Ruddlesden-Popper SnBa₂O₄ [I4/mmm, tetragonal]
functional: RPA on RPBE's orbitals, for r2SCAN+rVV10's lowest face
surface energy γ (RPA): 0.62 J/m^2

rock-salt TiC [Fm-3m]
functional: RPA on RPBE's orbitals, for r2SCAN's lowest face
surface energy γ (RPA): 2.05 J/m^2

AgHf [P4/nmm, tetragonal]
functional: RPA on RPBE's orbitals, for r2SCAN's lowest face
surface energy γ (RPA): 1.50 J/m^2

L12 Ni₃Si
functional: RPA on RPBE's orbitals, for r2SCAN's lowest face
surface energy γ (RPA): 2.34 J/m^2

Ca2ScPt7As3 [I-4m2]
functional: RPA on RPBE's orbitals, for r2SCAN+rVV10's lowest face
surface energy γ (RPA): 1.22 J/m^2

ZnMg₂O₃ [P3̄m1, trigonal]
functional: RPA on RPBE's orbitals, for r2SCAN+rVV10's lowest face
surface energy γ (RPA): 0.95 J/m^2

rock-salt HfC [Fm-3m]
functional: RPA on RPBE's orbitals, for r2SCAN+rVV10's lowest face
surface energy γ (RPA): 2.11 J/m^2

Al₄RhDy₂Si₂ [I4/mmm, tetragonal]
functional: RPA on RPBE's orbitals, for r2SCAN's lowest face
surface energy γ (RPA): 1.29 J/m^2

TaZrC₂ [R3̄m, rhombohedral]
functional: RPA on RPBE's orbitals, for r2SCAN+rVV10's lowest face
surface energy γ (RPA): 1.99 J/m^2

Sc3ZnN [Pm-3m]
functional: RPA on RPBE's orbitals, for r2SCAN's lowest face
surface energy γ (RPA): 1.54 J/m^2

zinc-blende ZnS
functional: RPA on RPBE's orbitals, for r2SCAN's lowest face
surface energy γ (RPA): 0.61 J/m^2

rock-salt ScP [Fm3̄m, cubic]
functional: RPA on RPBE's orbitals, for r2SCAN's lowest face
surface energy γ (RPA): 1.01 J/m^2